First-principles data

Calculations on GaAsO4 (gallium arsenate) in P21/c, No. 14 (fixed ScAsO4 cell) with r2SCAN meta-GGA yield a mean distance to the nearest neighbour of 1.892 Å and a mean distance from the Ga site to its 6 nearest neighbours of 2.048 Å.
Calculations on NiCu3 in Pmm2, No. 25 (fixed AuCu3 cell) with r2SCAN meta-GGA yield a mean distance to the nearest neighbour of 2.618 Å and a mean distance from the Ni site to its 12 nearest neighbours of 2.649 Å.
Calculations on W3Ru4Ti in I4/mmm, No. 139 (fixed Nb3Ru4Ti cell) with r2SCAN meta-GGA yield a mean distance to the nearest neighbour of 2.670 Å and a mean distance from the W site to its first shell of neighbours of 2.884 Å.
With r2SCAN meta-GGA, we obtain for CdZrF6 (cadmium hexafluorozirconate) in Cmme, No. 67 (fixed PbZrF6 cell) a mean distance to the nearest neighbour of 2.136 Å and a mean distance from the Cd site to its 6 nearest neighbours of 2.422 Å.
Calculations on Fe3GaN in Cmcm, No. 63 (+1.5% (001) biaxial strain, out-of-plane dimension fixed) with r2SCAN meta-GGA yield a mean distance to the nearest neighbour of 2.058 Å, a shortest distance from Ga to its first shell of neighbours of 2.498 Å and a longest distance from Ga to its first shell of neighbours of 2.864 Å.
Calculations on tetradymite-type Sb2SeTe2 (shear strain of +5.4% between the [1-100] and [0001] directions) with HSE06+D3 yield a mean distance to the nearest neighbour of 2.961 Å, a shortest distance from Se to its first shell of neighbours of 2.986 Å and a longest distance from Se to its first shell of neighbours of 2.991 Å.
With DFT (PBEsol), we obtain for CsDyS2 in R-3m, No. 166 (fixed CsLuS2 cell) a mean distance to the nearest neighbour of 2.878 Å and a mean distance from the Dy site to its 6 nearest neighbours of 2.713 Å.
Calculations on SrC2 in P-1 (on the lattice of CaC2) with DFT (PBEsol) yield a mean distance to the nearest neighbour of 1.685 Å and a mean distance from the Sr site to its 10 nearest neighbours of 2.736 Å.